BaSbAsP (space group Cm) by PET-OMAD-S (machine-learned potential) → Hill shear modulus 19.05 GPa, Hill-averaged Young's modulus 48.52 GPa, highest phonon frequency at q = 0 for the cell used in the calculation 417.0 cm⁻¹, mixing energy relative to BaAs₂P and BaSb₂P in the C2/m structure 14.03 meV/atom, polycrystalline Poisson's ratio ν (Hill average) 0.274, longitudinal sound velocity vl (polycrystalline) 3.398 km/s
CoPdPt₂Se₆ (space group R3̄) by PET-OMat-S (machine-learned potential) → Hill shear modulus 18.85 GPa, Hill-averaged Young's modulus 50.50 GPa, elastic tensor component C11 124.1 GPa, elastic tensor component C12 50.13 GPa, elastic tensor component C13 31.26 GPa, elastic tensor component C33 52.06 GPa
Mn₃Cr₄Fe₃CoSi₅ (space group R3m) by MACE-MPA-0 (machine-learned potential) → Hill shear modulus 93.73 GPa, Hill-averaged Young's modulus 238.2 GPa, elastic tensor component C11 314.4 GPa, elastic tensor component C12 109.8 GPa, elastic tensor component C13 96.89 GPa, elastic tensor component C33 324.1 GPa
WRu2Ir (space group Cmcm) by MACE-MPA-0 (machine-learned potential) → Hill shear modulus 201.8 GPa, Hill-averaged Young's modulus 515.6 GPa, polycrystalline Poisson's ratio ν (Hill average) 0.278, longitudinal sound velocity vl (polycrystalline) 6.310 km/s, isotropic aggregate VS 3.500 km/s, Debye temperature from elastic constants 475.2 K
InNbO₄ (space group P2/c) by DFT (r2SCAN) → Hill shear modulus 68.47 GPa, Hill-averaged Young's modulus 182.6 GPa, polycrystalline Poisson's ratio ν (Hill average) 0.333, longitudinal sound velocity vl (polycrystalline) 6.641 km/s, isotropic aggregate VS 3.323 km/s, Debye temperature from elastic constants 483.0 K
Y₄CBiSb (space group Cmcm) by MACE-MPA-0 (machine-learned potential) → Hill shear modulus 22.91 GPa, Hill-averaged Young's modulus 61.24 GPa, highest phonon frequency at q = 0 for the cell used in the calculation 489.6 cm⁻¹, mixing energy relative to Y₄CSb₂ and Y₄CBi₂ in the I4/mmm structure 1.352 meV/atom, polycrystalline Poisson's ratio ν (Hill average) 0.337, longitudinal sound velocity vl (polycrystalline) 3.832 km/s
Ag₂Cu₇ (space group R3̄) by EAM (force field) → Hill shear modulus 43.81 GPa, Hill-averaged Young's modulus 119.3 GPa, elastic tensor component C11 221.8 GPa, elastic tensor component C12 118.9 GPa, elastic tensor component C13 96.47 GPa, elastic tensor component C33 227.0 GPa
NiAg2Ir4 (space group Cm) by MACE-MPA-0 (machine-learned potential) → Hill shear modulus 83.33 GPa, Hill-averaged Young's modulus 222.9 GPa, highest phonon frequency at q = 0 for the cell used in the calculation 188.5 cm⁻¹, polycrystalline Poisson's ratio ν (Hill average) 0.338, longitudinal sound velocity vl (polycrystalline) 4.479 km/s, isotropic aggregate VS 2.218 km/s